First-principles data

Ba2SrTi3O9 (space group P-3m1, no. 164) by DFT-r2SCAN => lattice constant a 5.610 Å, lattice constant c 6.865 Å, density 5.767 g/cm³, mean distance to the nearest neighbour 2.144 Å